compound & case & theory & remark & min. E$_{f}$ over sites (charge state +1) [eV] & formation energy E$_{f}$ at the most favorable site for charge -1, with the -1 state restricted to the hydride [eV] & energy of formation at the most favourable site as a hydroxyl group with two neighbouring trapped electrons (charge -1) [eV] \\
\hline
H_i in amorphous InGaZnO$_{4}$ with a low mass density of 5.24 g/cm³ & Δμ = 0 relative to ½H$_{2}$, E$_{F}$ = CBM, sample 2 with 168 atoms & DD-PBE0 & a learned potential made the glass; not checked against measurements & -0.25 & 0.18 & -0.39 \\